First-principles data

Q: What does HSE06 trap levels in multiphonon rate equations with Poisson's equation give for three-coordinated fluorine in 4.6-nm-thick HfO$_2$ on top of 1.6-nm-thick SiO$_2$ with a dipole potential step of +0.4 V?
A: The common logarithm of the drift in threshold voltage in mV is -0.247.